Mg<sub>2</sub>ZnO<sub>3</sub> (#164), magnesium on the zinc site, in the growth regime where the defect forms most readily | r2SCAN with HSE06 band edges (remark: Its formation energy is below zero at every Fermi level, so either the crystal takes up this defect in bulk, or a competing phase that would limit it isn't listed) | defect formation energy at the valence band maximum (q = 0): -0.33 eV
Ti2NbSi6 (C222), (110) surface, ending in half a plane of Ti over 2 Si | DFT (r2SCAN) | change in distance of the outermost Ti atoms from the slab midplane on relaxation: -0.14 Å
Sr<sub>2</sub>Au (#12) | r2SCAN+rVV10 | theoretical energy band gap: 0.00 eV
ScRhZn4 (F-43m), (110) surface, ending in ScRhZn2 over 2 Zn | DFT (r2SCAN) | work function φ: 3.96 eV
Sc<sub>4</sub>Pd<sub>2</sub>AuZn(0001) (#166), outermost layer a half layer of Au, subsurface Sc | DFT (r2SCAN) | E<sub>surf</sub>: 1.35 J/m²
LaYZn2As2O2 (P4mm), As-site vacancy, site at 0 0 0.46, multiplicity 1, Wyckoff letter a | r2SCAN with HSE06 band edges | zero-phonon line for hole capture in charge state 0: 1.10 eV | Franck–Condon shift for hole capture at charge 0: 0.31 eV | mean phonon energy ħω for hole capture at q = 0: 19 meV | lower limit of the Huang-Rhys parameter for hole capture at q = 0: 15.7 | classical barrier for nonradiative hole capture in charge state 0: 0.52 eV | E<sub>em</sub> (radiative h⁺ capture, initial charge 0): 0.80 eV
anorpiment (As2S3) (P-1), (001) surface, ending in S over As, S, As, S and S | r2SCAN+rVV10 | theoretical electronic band gap of the surface: 2.03 eV
MnVF5 (C2/c), (11-2) surface, ending in 2 F over F, from the bulk band edges | hybrid DFT (HSE06) | CBM depth below vacuum: 3.92 eV